ZrAgZn [P63/mmc] | r2SCAN | shear modulus of elasticity: 43 GPa | modulus of elasticity in tension: 114 GPa